DFT results

## rhombohedral AlScAs₂ (space group No. 166), (112̄0)-oriented surface, t_film = 5.7 Å
PBE results
avg. NN distance rNN: 2.612 Å
vertical distance between the film's topmost and bottommost nuclei: 3.983 Å
minimum distance between any two atoms: 2.555 Å